Q: What does MACE-MPA-0 (machine-learned potential) give for FeNiBi2 [Cmmm] (-2.4% uniaxial strain along [100])?
A: The strain energy is 2.771 meV per atom and the uniaxial stress (+ tensile, − compressive) is -1.888 GPa.

Q: What does PBE give for TiNiSi [F-43m, No. 216] (uniaxially strained by +0.8% along [111])?
A: The strain energy is 0.677 meV per atom and the uniaxial stress (+ tensile, − compressive) is 1.982 GPa.